DFT results

| crystal | space group | case | functional | result |
|---|---|---|---|---|
| PbCO2Cl | C2/m, No. 12 | biaxial ε∥ = +1%, (010) plane | vdW-DF-C09 | cell volume per atom 16 Å3/atom |
| CaAg3Si2 | P6/mmm, No. 191 | lattice fixed to that of CaAg3Ga2 | PBEsol | DOS within ~0.2 eV of EF 0.458 states/eV per atom; intraband plasma frequency ωp (isotropic average) 5.548 eV; ab-plane unscreened plasma frequency 5.515 eV; unscreened plasma frequency along c 5.614 eV; ⟨ρλ⟩ (orientational average) 12.23 10⁻¹⁶ Ω m²; ρλ perpendicular to the c-axis 11.55 10⁻¹⁶ Ω m² |
| LaIrAl5 | P4/mmm, No. 123 | - | N12-SX | theoretical E_gap 0.0 eV |
| Ni2AlGa | P4/mmm, No. 123 | - | LDA | formation energy -0.6 eV/atom |
| VNbO5 | P4/nmm, No. 129 | - | PET-OMat-S+D3(BJ) (machine-learned potential) | elastic stiffness constant C44 24.94 GPa; Voigt-Reuss-Hill Poisson ratio ν_VRH 0.260 |
| CaCu2Sn2 | C2/m, No. 12 | - | MACE-MPA-0 (machine-learned potential) | bulk modulus 58 GPa |
| CrNi2Ag | P4/mmm, No. 123 | pressurized to 5 GPa | r2SCAN | ΔV/V0 -2.467 % |
| NaLiSrSiO4 | I-4, No. 82 | - | OFR2 | cell volume per atom 12 Å3/atom |